When Rb$_{2}$AgNbO$_{4}$ (I$\bar{4}$2m) (in the Rb$_{2}$KNbO$_{4}$ lattice) is calculated with SevenNet-l3i5+D3(BJ) (machine-learned potential), the lowest optical phonon at the zone centre (negative if imaginary) is -97.83 cm⁻¹.